DFT results

According to r2SCAN, a 2D form of BSb has an E_vac − E_CBM of 4.21 eV.

At the HSE06 level, a 2D form of SnSe (on the lattice of GeSe) shows an E_vac − E_CBM of 2.94 eV.